r2SCAN-L predicts that BaLaFeTaO6 [I-4, #82] (-0.8% uniaxial strain along [100]) has a total magnetic moment per atom of 0.40 μB per atom.